r²SCAN run on La2AgAl7 (space group P-4m2), Sn substituting for Al (site 2 of 5), 1 in 28 finished: density of electronic states g(E) within roughly 0.4 eV on either side of the Fermi level = 0.361 states/eV per atom
r²SCAN run on N2NbY (100) (space group Pnma), 11.2 Å film finished: computed band-gap energy = 0.00 eV